Simulation summary

With GGA-PBEsol, we obtain for the band of the Si-O stretch of O bonded to Ru and Si (one mode per cell) at the reacting site before the step O-Ru(C5H5)(CO)2* + H2O → O-Ru(OH)(CO)2* + CpH (earlier: RuCpEt(CO)2 binds at O-H and loses Et as C2H6) on hydroxylated (101) face of α-cristobalite SiO<sub>2</sub> with 4.9 OH nm⁻² present as single silanols (cell area 1.6 nm²) (remark: such values missed their lab check in r2SCAN+rVV10) a vibrational frequency in the harmonic approximation of 966 cm^-1.
Calculations on an In atom (bonded to 4 O at 2.03 to 2.20 Å) in a-InGaZnO (In:Ga:Zn = 4:1:1) (pristine, quenched model 6) with r²SCAN (remark: such values missed their lab check, which had only other elements; a learned potential made the glass; the sign means little, as η is near 1) yield a ¹¹⁵In C_Q of -301 MHz and an EFG asymmetry parameter η of 0.99.
Calculations on a Zn atom (bonded to 4 O; 2.76 Å from the defect) at an O vacancy (charge +2; the missing O was bonded to 4 Zn; nearest metals Zn at 2.0 Å, Zn at 2.4 Å, Zn at 2.8 Å, Zn at 2.8 Å and Zn at 3.1 Å) in a-In-Zn-O (cation ratio In:Zn = 1:2) with HSE06 on r2SCAN geometries (remark: such values missed their lab check; a learned potential made the glass; includes a lasting rearrangement of the glass) yield a ⁶⁷Zn quadrupolar coupling constant C_Q of 25.2 MHz.
Calculations on the surface step BH<sub>2</sub>OC(CH<sub>3</sub>)(CHC(CH<sub>3</sub>)(O))* → BHOC(CH<sub>3</sub>)(CHC(CH<sub>3</sub>)(O))* + H* on the Ni(111) surface with harmonic transition-state theory on optB88-vdW//rev-vdW-DF2 (remark: the same calculation in rev-vdW-DF2 missed its lab check on barriers; a lower, chelated state may have been missed) yield a log10(k<sub>1</sub>/s⁻¹), forward step, T = 200 °C of 13.0, a log10(k<sub>1</sub>/s⁻¹), forward step, T = 300 °C of 13.1 and a log10(k<sub>1</sub>/s⁻¹), forward step, T = 400 °C of 13.1.